DFT results

formula & method & Zn-S bond length to the leaving ligand in the reactant [Å] & total Wiberg-Mayer bond order to the leaving ligand & relaxed force constant (1/compliance constant) of the scissile bond [N/m] & net Bader charge on the leaving group in the reactant [e] & unrelaxed electronic dissociation energy [kJ/mol] \\
\hline
the gas-phase reaction Zn(SMe)2 → Zn(SMe) + SMe & PBE0-D3(BJ) & 2.143 & 0.57 & 217 & -0.42 & 326 \\